Calculated properties

At the r2SCAN+rVV10 level, Na (110) on a ZrO$_2$ ($\bar{1}$11) (baddeleyite type) substrate (remark: this method failed a lab check: a work of adhesion's change between two substrates) shows a work of separation of 0.560 J/m², a work of adhesion (at most twice the metal's surface energy) of 0.526 J/m² and a contact angle of 0 degrees.
At the r2SCAN+rVV10 with HSE06 band edges level, a MgI$_2$ (01$\bar{1}$1) [P$\bar{3}$m1]/CsPbBr$_3$ (010) [Pnma] stack shows a valence offset (film less substrate) of -0.306 eV and a conduction offset (film less substrate) of 2.17 eV.
At the HSE06 with spin–orbit coupling level, the GaAs/In$_{0.3125}$Al$_{0.25}$Ga$_{0.4375}$As$_{0.0625}$P$_{0.9375}$ heterojunction, pseudomorphic on GaAs(001) shows an electron barrier from the first layer into the second of 0.223 eV, a hole barrier from the first layer into the second of 0.512 eV, a computed first layer's gap of 1.30 eV and a computed second layer's gap of 2.04 eV.
According to r2SCAN+rVV10, WS$_2$ (0001) [P6$_3$/mmc] on top of P (010) [Cmce] has a work of separation of 0.343 J/m², a shortest distance across of 3.39 Å and an interface dipole of -0.0354 eV.
According to HSE06 with spin–orbit coupling, the In$_{0.375}$Al$_{0.625}$N/GaN heterojunction, pseudomorphic on ZnO(10$\bar{1}$0) has a computed second layer's gap of 3.05 eV.
According to r2SCAN+rVV10, LaTaO$_4$ (001) [P2$_1$/c] on top of ZnF$_2$ (100) [P4$_2$/mnm], coincidence cell 2 has a work of separation of 1.47 J/m², a shortest distance across of 1.95 Å and an interface dipole of -2.54 eV.
According to r2SCAN+rVV10 with HSE06 band edges, an YPtSb (100) [F$\bar{4}$3m]/NaBr (100) [Fm$\bar{3}$m] stack has a valence offset (film less substrate) of 3.98 eV and a conduction offset (film less substrate) of -0.717 eV.
According to an estimate of the branch point (r2SCAN+rVV10), Ba$_6$P$_3$Sb in No. 11 has a height of the branch point above the valence-band top of 0.28 eV.
At the r2SCAN+rVV10 level, Fm-3m Cu(111) on Pm-3m Mg3NF3(100) (remark: this method failed a lab check: work of separation) shows a work of separation of 1.11 J/m².
At the r2SCAN+rVV10 level, SrTiO$_3$ (100) [Pm$\bar{3}$m] on top of AlInN$_2$ (100) [Pmc2$_1$] [wurtzite (11-20)] shows a work of separation of 2.90 J/m², a shortest distance across of 1.97 Å and an interface dipole of 0.338 eV.
According to r2SCAN+rVV10, Co (0001) on a Ga$_2$O$_3$ (01$\bar{1}$2) (corundum type) substrate (remark: this method failed a lab check: a work of adhesion's change between two substrates) has a work of separation of 1.83 J/m², a work of adhesion (at most twice the metal's surface energy) of 1.83 J/m² and a contact angle of 106 degrees.
At the r2SCAN+rVV10 level, Pd$_4$Se (110) [P$\bar{4}$2$_1$c] on top of Al$_2$O$_3$ (100) [C2/m] (remark: this method failed a lab check: work of separation) shows a work of separation of 0.955 J/m².
At the HSE06 with spin–orbit coupling level, the Zn$_{0.4375}$Cd$_{0.5625}$Se/MgS$_{0.875}$Se$_{0.125}$ heterojunction, pseudomorphic on InP(001) shows an electron barrier from the first layer into the second of 1.20 eV, a hole barrier from the first layer into the second of 1.16 eV, a computed first layer's gap of 1.68 eV and a computed second layer's gap of 4.05 eV.
According to r2SCAN+rVV10, P4/nmm CaHBr(001) on I-42d CuInS2(101), fit 2 has a work of separation of 0.166 J/m², a shortest distance across of 3.38 Å and an interface dipole of -0.0791 eV.
At the r2SCAN+rVV10 with HSE06 band edges level, an Al (111) contact to 1L GeSe (remark: this method failed a lab check: a barrier's change between two contacts, against spectra) shows an electron barrier of 0.806 eV and a hole barrier of 1.06 eV.
At the r2SCAN+rVV10 level, Fm-3m Th(111) on 4H SiC(0001)A shows a shortest distance across of 2.42 Å and an interface dipole of -0.122 eV.